Computed values

r2SCAN gives triclinic AuMoO2F4 (space group P-1) a ρ_calc of 5.63 g/cm^3, an energy relative to the most stable decomposition products of 80 meV per atom and a cohesive energy of the solid of 4.20 eV per atom. r2SCAN predicts that orthorhombic CaGeF6 (space group Pna2_1) has an optical dielectric constant of 1.99, a lowest optical phonon frequency at Γ of 15 cm-1 and a wavenumber of the highest vibrational mode at the Brillouin zone center with TO–LO splitting of 676 cm-1. r2SCAN fit to orders, Monte Carlo predicts that tetragonal CsKFe2O4 (space group I-4) (transition: Curie) has a Curie temperature from energy mapping of 1156 K. r2SCAN+rVV10 predicts that rhombohedral Pb3Rh2Te3 (space group R-3) has a bulk modulus K of 76 GPa. r2SCAN+rVV10 predicts that BaCO3 (space group P63/m) has an E_form of -2.3 eV per atom. Experimentally, BaCO3 (witherite, Pnma) has a formation enthalpy of -291.3 kcal/mol (single crystal, 298 K). r2SCAN+U gives Fe3V2SbO12 (space group Cc) a maximum on-site magnetic moment of 3.98 μ_B, a volume magnetization μ0M of 0.00 T and a ferromagnetic stabilization energy relative to the lowest competing magnetic order of -94 meV per magnetic atom. r2SCAN+U predicts that trigonal CaMoO3(SeO3) (space group P3) has a net magnetic moment μ of 0.0 μ_B/atom. PBE gives monoclinic RuP4 (space group C2/c) a net magnetic moment μ of 0.0 μ_B/atom.